CdSi4P4Cl2 in P312 / r²SCAN+rVV10 / magnetic moment 0.0 μ_B/atom
InAu4 in I4/m, No. 87 / DFT (PBE) / magnetic moment 0.0 μ_B/atom
AlK3Te3 in P2_1/c, No. 14 / r²SCAN+rVV10 / magnetic moment 0.0 μ_B/atom
SO3I3Cl in P21 / HSE06+D3 / magnetic moment 0.0 μ_B/atom
K2Fe3As4 in Ibam / DFT (r2SCAN) / magnetic moment 0.0 μ_B/atom
NdH(BH4)2 in Cm / DFT (r2SCAN) (remark: 4f moments left out) / magnetic moment 0.0 μ_B/atom
CsCl-type ammonium chloride in P-43m, No. 215 / r²SCAN+rVV10 / magnetic moment 0.0 μ_B/atom
Mo3K2Se3 in P-6m2, No. 187 / DFT (r2SCAN) / magnetic moment 0.0 μ_B/atom